{"formula": "Si(001)–SiO2 interface model 3", "case": "Si vacancy (charge 0; 0.6 Å into the Si from the interface; nearest its centre are Si at 1.8 Å, O at 1.9 Å and O at 1.9 Å) in a stack", "xc": "PBEsol on HSE06 geometries", "remark": "atoms' shifts narrowly missed their lab check; one small model of the interface; includes a wider rearrangement of the stack; atoms move off their sites", "defect-induced Si 2p BE shift in the initial-state approximation (one atom, 1.8 Å from the defect center) [eV]": 1.82, "initial-state ΔBE(O 1s) due to the defect (single atom, lower ΔBE of 2 site types 1.9 Å from defect center) [eV]": -0.06, "initial-state O 1s BE shift due to the defect for the atom with the higher of 2 distinct values 1.9 Å from its center [eV]": 0.02, "defect-induced Si 2p BE shift in the initial-state approximation (one atom, 2.3 Å from the defect center) [eV]": -0.46, "defect-induced Si 2p BE shift in the initial-state approximation (one atom, 3.0 Å from the defect center) [eV]": -0.29, "initial-state ΔBE(Si 2p) due to the defect (single atom, lower ΔBE of 2 site types 3.1 Å from defect center) [eV]": 0.10}
{"formula": "SiO2 on polar 4H-SiC surfaces", "case": "C vacancy with 3 N in place of 3 Si beside it (charge +2; spin moment 1 μB; 3.7 Å into the 4H-SiC from the interface at the Si face (0001) of 4H-SiC; nearest its centre are C at 1.7 Å, Si at 2.1 Å and N at 2.4 Å) in a stack", "xc": "PBEsol on HSE06 geometries", "remark": "atoms' shifts narrowly missed their lab check; one small model of the interface; includes a wider rearrangement of the stack; atoms move off their sites", "defect-induced Si 2p BE shift in the initial-state approximation (one atom, 4.3 Å from the defect center) [eV]": 0.87, "defect-induced initial-state Si 2p binding-energy shift averaged over 2 atoms 4.8 Å from the defect center [eV]": 0.53, "defect-induced Si 2p BE shift in the initial-state approximation (one atom, 4.9 Å from the defect center) [eV]": 0.80, "defect-induced C 1s BE shift in the initial-state approximation (one atom, 5.0 Å from the defect center) [eV]": 0.58, "defect-induced Si 2p BE shift in the initial-state approximation (one atom, 5.1 Å from the defect center) [eV]": 0.37, "defect-induced C 1s BE shift in the initial-state approximation (one atom, 5.2 Å from the defect center) [eV]": 0.55}
{"formula": "SiO2-capped Si0.75Ge0.25(001) pseudomorphically strained to silicon", "case": "O vacancy (charge 0; 0.3 Å into the Si0.75Ge0.25 from the interface; nearest its centre are Si at 1.4 Å, Si at 1.4 Å and O at 2.4 Å) in a stack", "xc": "PBEsol on HSE06 geometries", "remark": "atoms' shifts narrowly missed their lab check; one small model of the interface; the alloy is an ordered stand-in", "defect-induced initial-state Si 2p binding-energy shift averaged over 2 atoms 1.4 Å from the defect center [eV]": -0.07, "defect-induced O 1s BE shift in the initial-state approximation (one atom, 2.4 Å from the defect center) [eV]": 0.06, "defect-induced O 1s BE shift in the initial-state approximation (one atom, 2.5 Å from the defect center) [eV]": 0.06, "defect-induced O 1s BE shift in the initial-state approximation (one atom, 3.0 Å from the defect center) [eV]": 0.04, "defect-induced Si 2p BE shift in the initial-state approximation (one atom, 3.0 Å from the defect center) [eV]": 0.08, "defect-induced Si 2p BE shift in the initial-state approximation (one atom, 3.2 Å from the defect center) [eV]": 0.07}
{"formula": "HfO2/SiO2/(001) Si heterostructure", "case": "Si dangling bond (backed by three Si) (charge 0; spin moment 1 μB; 0.6 Å into the Si from the Si/SiO2 interface at the channel's upper face; nearest its centre are Si at 0.0 Å, Si at 2.3 Å and Si at 2.4 Å) in a stack", "xc": "PBEsol on HSE06 geometries", "remark": "atoms' shifts narrowly missed their lab check; one small model of the interface", "defect-induced Si 2p BE shift in the initial-state approximation (one atom, 0.0 Å from the defect center) [eV]": 0.18, "defect-induced Si 2p BE shift in the initial-state approximation (one atom, 2.3 Å from the defect center) [eV]": 0.04, "defect-induced initial-state Si 2p binding-energy shift averaged over 2 atoms 2.4 Å from the defect center [eV]": 0.03, "defect-induced Si 2p BE shift in the initial-state approximation (one atom, 3.4 Å from the defect center) [eV]": 0.05, "defect-induced O 1s BE shift in the initial-state approximation (one atom, 3.5 Å from the defect center) [eV]": 0.00, "defect-induced Si 2p BE shift in the initial-state approximation (one atom, 3.5 Å from the defect center) [eV]": 0.03}